{"compound": "SrCa2F7", "space_group": "Cm", "method": "r²SCAN", "F 2p electron count per atom (filled states)": 5.7, "occupied F 2p band center relative to the valence band maximum [eV]": -1.28}
{"compound": "Ta2Mn5AlB2", "space_group": "P4/mbm, tetragonal", "method": "r²SCAN", "B 2p electron count per atom (filled states)": 2.7, "EF-referenced center of mass of the occupied B 2p partial DOS [eV]": -4.16}
{"compound": "HfTaNb14", "space_group": "Cmmm", "method": "r²SCAN", "Hf 5d electron count per atom (filled states)": 3.0, "EF-referenced center of mass of the occupied Hf 5d partial DOS [eV]": -1.65, "Ta 5d electron count per atom (filled states)": 3.9, "EF-referenced center of mass of the occupied Ta 5d partial DOS [eV]": -1.61, "Nb 4d electron count per atom (filled states)": 4.2, "EF-referenced center of mass of the occupied Nb 4d partial DOS [eV]": -1.63}
{"compound": "Ba3CaNp2O9", "space_group": "C2, monoclinic", "method": "r²SCAN+U", "Ba 5p electron count per atom (filled states)": 5.9, "occupied Ba 5p band center relative to the valence band maximum [eV]": -12.32, "Np 6d electron count per atom (filled states)": 1.6, "occupied Np 6d band center relative to the valence band maximum [eV]": -4.02, "Np 5f electron count per atom (filled states)": 3.6, "occupied Np 5f band center relative to the valence band maximum [eV]": -1.76}